When GeSc4Te7 [P-3m1] is calculated with rev-vdW-DF2, the volumetric mass density is 5.421 g/cm^3, the average nearest-neighbor distance ⟨dNN⟩ is 2.888 Å, the length of lattice vector a is 4.129 Å and the mean bond length between the Sc site and its 6 nearest neighbours is 2.943 Å.